| compound | case | theory | remark | result |
|---|---|---|---|---|
| an extra B atom in amorphous Ta2N | in one cell, at the highest saddle of the easiest endless path, with nearby atoms N 1.55, Ta 2.19, Ta 2.20, Ta 2.31, Ta 2.33, Ta 2.34, Ta 2.77 Å away, without zero-point energy | DFT-r2SCAN | not checked against measurements; an unconverged hop may be higher; for H in metallic glasses such barriers are mostly above the measured ones; a learned potential made the glass | activation energy of permeation (per atom, from α-rhombohedral B) 1.67 eV; E_a for diffusion 2.78 eV |
| added chlorine atom in amorphous TaN | in one cell, at the highest saddle of the easiest endless path, with nearby atoms Ta 2.29, Ta 2.32, N 2.46, N 2.50, N 2.58, Ta 2.63 Å away, without zero-point energy | RPBE on rescaled r2SCAN geometries | not checked against measurements; an unconverged hop may be higher; for H in metallic glasses such barriers are mostly above the measured ones; a learned potential made the glass | per-atom activation energy of the permeation coefficient with Cl2 gas as the reference state 4.29 eV; E_a for diffusion 4.68 eV |
| added oxygen atom in amorphous Al60Ti40 | in one cell, at the highest saddle of the easiest endless path, with nearby atoms Al 1.83, Ti 1.91, Ti 1.98, Al 2.00 Å away, without zero-point energy | RPBE on rescaled r2SCAN geometries | not checked against measurements; for H in metallic glasses such barriers are mostly above the measured ones; a learned potential made the glass | permeation activation energy (per atom, referenced to gas-phase triplet O2) -2.44 eV; E_a for diffusion 1.87 eV |
| added nitrogen atom in amorphous Ta36Si14N50 | in one cell, at the highest saddle of the easiest endless path, with nearby atoms Si 1.66, Ta 2.03, Ta 2.05 Å away, without zero-point energy | RPBE on rescaled r2SCAN geometries | not checked against measurements; a cell of the glass isn't fully settled; exchange with the host's own atoms wasn't searched, and may be easier; for H in metallic glasses such barriers are mostly above the measured ones; a learned potential made the glass | per-atom activation energy of the permeation coefficient with N2 gas as the reference state 1.27 eV; E_a for diffusion 2.47 eV |